Simulation summary

r2SCAN+rVV10 run on MgO(100) at zero adsorbate coverage, reaction Mg* + NbCl5(g) → [1 Nb in Mg's place, with 3 Cl adsorbed]* + MgCl2(g) at a top Mg atom (originally bonded to 5 O), 1.41 nm² supercell (remark: not checked against measurements) finished: conversion reaction energy = -1.42 eV
RPBE//r2SCAN+rVV10 run on bare a-HfO₂, reaction Hf* + TiCl4(g) → [1 Ti in Hf's place]* + HfCl4(g) at a top Hf atom (originally bonded to 5 O), 1.19 nm² supercell (remark: not checked against measurements; one patch of a glass that a learned potential made) finished: conversion reaction energy = 0.07 eV
HSE06-D3(BJ)//r2SCAN+rVV10 run on bare CuO(111), reaction Cu* + NbF5(g) → [1 Nb in Cu's place, with 3 F adsorbed]* + CuF2(g) at a top Cu atom (originally bonded to 3 O), 1.39 nm² cell (remark: not checked against measurements; r2SCAN+rVV10 distorts this crystal's cell) finished: conversion reaction energy = 0.35 eV
r2SCAN+rVV10 run on bare rutile TiO2(110), reaction Ti* + HfCl4(g) → [1 Hf in Ti's place]* + TiCl4(g) at a top Ti atom (originally bonded to 5 O), 1.15 nm² cell (remark: not checked against measurements; sensitive to the slab's thickness) finished: conversion reaction energy = -0.02 eV
rev-vdW-DF2//r2SCAN+rVV10 run on Cu₂O(111) at zero adsorbate coverage, reaction Cu* + Al(CH3)3(g) → [1 Al in Cu's place, with 2 CH3 adsorbed]* + Cu(CH3)(g) at a top Cu atom (originally bonded to 1 O), 1.24 nm² supercell (remark: not checked against measurements) finished: conversion reaction energy = -1.51 eV
r2SCAN+rVV10 run on bare monoclinic ZrO2(-111), reaction Zr* + SnCl4(g) → [1 Sn in Zr's place]* + ZrCl4(g) at a top Zr atom (originally bonded to 6 O), 1.33 nm² cell (remark: not checked against measurements) finished: conversion reaction energy = 1.74 eV
HSE06-D3(BJ)//r2SCAN+rVV10 run on bare Cr2O3(01-12), reaction Cr* + TiCl4(g) → [1 Ti in Cr's place, with 1 Cl adsorbed]* + CrCl3(g) at a top Cr atom (originally bonded to 5 O), 1.32 nm² cell (remark: not checked against measurements) finished: conversion reaction energy = -0.32 eV
HSE06-D3(BJ)//r2SCAN+rVV10 run on amorphous SiO₂ presenting 1.4 free OH per nm², reaction Si* + 2 B(CH3)3(g) → [2 B in Si's place, with 2 CH3 adsorbed]* + Si(CH3)4(g) at a top Si atom (originally bonded to 4 O), 1.45 nm² supercell (remark: not checked against measurements; a state may be metastable; one patch of a glass that a learned potential made; the site is in a strained three-membered ring; the surface is metastable, as it has a lower form) finished: conversion reaction energy = -2.53 eV
RPBE//r2SCAN+rVV10 run on bare (111) facet of bixbyite-structured In₂O₃, reaction In* + SiCl4(g) → [1 Si in In's place, with 1 Cl adsorbed]* + InCl3(g) at a top In atom (originally bonded to 5 O), 1.78 nm² supercell (remark: not checked against measurements) finished: conversion reaction energy = -1.76 eV
HSE06-D3(BJ)//r2SCAN+rVV10 run on clean β-Ga₂O₃(010), reaction Ga* + MoF6(g) → [1 Mo in Ga's place, with 3 F adsorbed]* + GaF3(g) at a top Ga atom (originally bonded to 3 O), 1.37 nm² supercell (remark: not checked against measurements; the surface is metastable, as it has a lower form) finished: conversion reaction energy = -4.37 eV
ωB97M-V//r2SCAN+rVV10 run on CaO(100) at zero adsorbate coverage, reaction Ca* + Al(CH3)3(g) → [1 Al in Ca's place, with 1 CH3 adsorbed]* + Ca(CH3)2(g) at a top Ca atom (originally bonded to 5 O), 1.37 nm² supercell (remark: not checked against measurements) finished: conversion reaction energy = 2.70 eV
r2SCAN+rVV10 run on NiO(100) at zero adsorbate coverage, reaction Ni* + BCl3(g) → [1 B in Ni's place, with 1 Cl adsorbed]* + NiCl2(g) at a top Ni atom (originally bonded to 5 O), 1.38 nm² supercell (remark: not checked against measurements) finished: conversion reaction energy = 0.40 eV